{"formula": "β-RbCrCl3", "sg": "C2/m", "case": "(100) surface, 18.0 Å film", "xc": "DFT-r2SCAN", "remark": "not the ground state", "electron affinity [eV]": 2.90}
{"formula": "NaClF2", "sg": "R-3m", "case": "(10-10) surface, 8.6 Å film", "xc": "MGGAC", "electron affinity [eV]": 4.82}
{"formula": "Cs2TlVSe4", "sg": "I-42m", "case": "(100) surface, 8.4 Å film", "xc": "HISS", "electron affinity [eV]": 3.19}
{"formula": "CsHSe (11-20)", "sg": "R3m, no. 160", "case": "16.8 Å thick", "xc": "DFT-HSE06", "electron affinity [eV]": 1.30}
{"formula": "Y4N2STe2 (110)", "sg": "C2/m, no. 12", "case": "11.1 Å thick", "xc": "DFT-r2SCAN", "electron affinity [eV]": 3.11}
{"formula": "SnPtSSe3", "sg": "Cm", "case": "sheet, 1 layer", "xc": "r2SCAN+rVV10", "remark": "doubtful", "electron affinity [eV]": 4.83}
{"formula": "BaCuAs (110)", "sg": "I41md, no. 109", "case": "6.2 Å thick", "xc": "HISS", "electron affinity [eV]": 2.30}
{"formula": "FrNaH2 (100)", "sg": "P4/nmm, no. 129", "case": "4.5 Å thick", "xc": "DFT-r2SCAN", "electron affinity [eV]": 0.54}
{"formula": "SrSiO3 (010)", "sg": "Pna21, no. 33", "case": "11.3 Å thick", "xc": "DFT-r2SCAN", "electron affinity [eV]": 1.15}
{"formula": "K3H2F (100)", "sg": "Immm, no. 71", "case": "5.8 Å thick", "xc": "DFT-HSE06", "electron affinity [eV]": 0.69}
{"formula": "In2F3 (010)", "sg": "C2/m, no. 12", "case": "4.3 Å thick", "xc": "DFT-PBEsol", "electron affinity [eV]": 3.72}
{"formula": "Gd2S3-type Y2O3 (001)", "case": "19.2 Å thick", "xc": "DFT-PBEsol", "electron affinity [eV]": 1.56, "experiment": "Y2O3 (Ia-3): electron affinity = 1.84 eV"}
{"formula": "MoReS4", "sg": "Pm, no. 6", "case": "atomically thin sheet, number of layers: 2", "xc": "r2SCAN+D3(BJ)", "electron affinity [eV]": 4.52}
{"formula": "Na2TlAs (010)", "sg": "P21/m, no. 11", "case": "4.5 Å thick", "xc": "DFT (LDA)", "electron affinity [eV]": 1.94}
{"formula": "Cs2SCl4Br2 (100)", "sg": "I4/mmm, no. 139", "case": "11.1 Å thick", "xc": "DFT-HSE06", "electron affinity [eV]": 3.87}
{"formula": "SrCuBi (11-20)", "sg": "P63/mmc, no. 194", "case": "9.2 Å thick", "xc": "HSE12", "electron affinity [eV]": 2.91}
{"formula": "BeHgZn2S4", "sg": "R3m", "case": "(11-20) surface, 5.6 Å film", "xc": "DFT-HSE06", "electron affinity [eV]": 3.57}
{"formula": "Mg3Se2Te (010)", "sg": "Cc, no. 9", "case": "13.0 Å thick", "xc": "DFT (LDA)", "electron affinity [eV]": 3.63}
{"formula": "4H-SiC (10-10)", "sg": "P63mc, no. 186", "case": "10.7 Å film with H-terminated surfaces", "xc": "DFT-r2SCAN", "electron affinity [eV]": 2.20}
{"formula": "SrTiO3 (11-20)", "sg": "R-3, no. 148", "case": "5.4 Å thick", "xc": "rev-vdW-DF2", "electron affinity [eV]": 2.34, "experiment": "SrTiO3 (Pm-3m): electron affinity = 3.9 eV"}
{"formula": "HfTe", "case": "(11-20) film, about 7 Å thick, with Se for the outermost Te", "xc": "optB86b-vdW", "electron affinity [eV]": 3.75}
{"formula": "Cd2HgTe3 (010)", "sg": "Cc, no. 9", "case": "20.7 Å thick", "xc": "optB88-vdW", "electron affinity [eV]": 4.60}
{"formula": "InGa4As2Sb3", "sg": "I-4m2", "case": "(100) surface, 4.3 Å film", "xc": "r2SCAN+rVV10", "electron affinity [eV]": 4.05}
{"formula": "YbF3", "case": "slab model of the (010) surface, roughly 10 angstroms thick", "xc": "DFT-HSE06", "remark": "4f levels left out", "electron affinity [eV]": 1.72}
{"formula": "CaHgBr2 (11-20)", "sg": "R-3m, no. 166", "case": "6.2 Å thick", "xc": "DFT-HSE06", "electron affinity [eV]": 2.02}
{"formula": "Y2Ge3N4O3", "case": "slab model of the (100) surface, film thickness ~8 Å, plane indexed on the ordered lattice, P replacing the outermost N atoms", "xc": "DFT-PBEsol", "electron affinity [eV]": 5.19}
{"formula": "ordered Cd0.6Hg0.4Te (100)", "sg": "Imm2, no. 44", "case": "4.6 Å thick", "xc": "DFT-r2SCAN", "electron affinity [eV]": 3.45}
{"formula": "PbSnSe2", "case": "neutral point defect Pb(Sn) in a sheet, 36-atom host supercell", "xc": "vdW-DF3-opt2", "remark": "doubtful", "electron affinity [eV]": 5.26}
{"formula": "LiLuTe2 (11-20)", "sg": "R-3m, no. 166", "case": "10.5 Å thick", "xc": "DFT (LDA)", "electron affinity [eV]": 4.02}
{"formula": "Tl2MnCl2Br4 (101)", "sg": "I4/mmm, no. 139", "case": "5.7 Å thick", "xc": "DFT-PBEsol", "electron affinity [eV]": 5.52}
{"formula": "ordered Mg0.25Cd0.75S0.75Se0.25 (11-20)", "sg": "P3m1, no. 156", "case": "10.4 Å thick", "xc": "DFT-r2SCAN", "electron affinity [eV]": 3.94}
{"formula": "ε-In2S3 (11-20)", "case": "9.9 Å thick", "xc": "optPBE-vdW", "electron affinity [eV]": 5.93}